First-principles data

hexagonal In$_3$Sb [P6$_3$/mmc, #194] / r²SCAN+rVV10 / density of electronic states at ε$_F$: 0.28 per eV per atom
rhombohedral Zn$_{17}$Ca$_2$ [R-3m, #166] / r2SCAN / density of electronic states at ε$_F$: 0.31 per eV per atom
tetragonal Cu$_2$HfSc$_3$ [P4mm, #99] / r2SCAN / density of electronic states at ε$_F$: 0.96 per eV per atom
tetragonal ordered Ti$_2$Ga$_{2.5}$Al$_{0.5}$ [P4/m, #83] / r2SCAN / density of electronic states at ε$_F$: 0.55 per eV per atom
tetragonal PdNiCaAs$_2$ [I-4m2, #119] / r2SCAN / density of electronic states at ε$_F$: 0.41 per eV per atom
orthorhombic Zn$_2$RhSr [Cmcm, #63] / r2SCAN / density of electronic states at ε$_F$: 0.47 per eV per atom
tetragonal PdRhMo$_2$ [P4/mmm, #123] / r2SCAN / density of electronic states at ε$_F$: 0.74 per eV per atom
Ce2TiReN6 [P21/c] / r2SCAN / density of electronic states at ε$_F$: 0.36 per eV per atom
tetragonal AlZn$_5$ [P4/mmm, #123] / r2SCAN / density of electronic states at ε$_F$: 0.25 per eV per atom
orthorhombic Li$_4$NaF$_6$ [Cmcm, #63] / r2SCAN / density of electronic states at ε$_F$: 0.46 per eV per atom
tetragonal Al$_5$PdTi [P4/mmm, #123] / r2SCAN / density of electronic states at ε$_F$: 0.43 per eV per atom
orthorhombic WNbB$_2$ [Pmc2$_1$, #26] / r2SCAN / density of electronic states at ε$_F$: 0.38 per eV per atom
orthorhombic PtSc$_2$Si$_3$ [Fmmm, #69] / r2SCAN / density of electronic states at ε$_F$: 0.47 per eV per atom
monoclinic PtIrLa$_2$ [P2$_1$/m, #11] / r2SCAN / density of electronic states at ε$_F$: 0.48 per eV per atom
orthorhombic OsLu$_3$ [Pnma, #62] / r2SCAN / density of electronic states at ε$_F$: 0.62 per eV per atom
orthorhombic Ni$_2$YSrSi$_4$ [Amm2, #38] / r2SCAN / density of electronic states at ε$_F$: 0.35 per eV per atom
tetragonal SnHgCuAgSe$_4$ [I-4, #82] / r²SCAN+rVV10 / density of electronic states at ε$_F$: 0.006 per eV per atom
La4Bi2PN2 [C2/m] / r²SCAN+rVV10 / density of electronic states at ε$_F$: 0.26 per eV per atom
orthorhombic PtTm$_2$ [Pnma, #62] / r2SCAN / density of electronic states at ε$_F$: 0.81 per eV per atom
cubic Pu$_3$CSb [Pm-3m, #221] / r2SCAN / density of electronic states at ε$_F$: 1.94 per eV per atom
TaAlB4 [P6/mmm] / r2SCAN / density of electronic states at ε$_F$: 0.12 per eV per atom
orthorhombic Ru$_2$VNb$_3$ [Cmmm, #65] / r2SCAN / density of electronic states at ε$_F$: 0.43 per eV per atom
tetragonal Al$_5$CoMn [P4/mmm, #123] / r2SCAN / density of electronic states at ε$_F$: 0.28 per eV per atom
orthorhombic Ti$_3$PO [Cmcm, #63] / r2SCAN / density of electronic states at ε$_F$: 0.53 per eV per atom